Simulation summary

mBEEF run on rhombohedral Ca₂PtNi₃ in R3̄m finished: DOS near E_F (about ±0.4 eV) = 0.731 states/eV per atom
DFT-PBEsol run on monoclinic Zr₂ZnSi in C2, Mo_Zr defect (next to 3 Si and 4 Zn), substituted fraction x = 1/14 finished: DOS near E_F (about ±0.4 eV) = 0.635 states/eV per atom